First-principles data

* amorphous InGaZnO4 of low density (5.53 g/cm³), Ga atom (bonded to 4 O; 2.94 Å from the defect) at interstitial H (charge -1; as a hydroxyl; nearest metals Zn at 2.4 Å, Zn at 2.4 Å, Ga at 2.5 Å, In at 2.9 Å and Ga at 2.9 Å): DFT-r2SCAN (remark: such values missed their lab check; a learned potential made the glass; metals trap two of the electrons, and in HSE06 such forms are almost never as stable as charge +1; includes a lasting rearrangement of the glass) ⁷¹Ga quadrupole coupling constant (C_Q) -17.1 MHz, quadrupolar asymmetry 0.84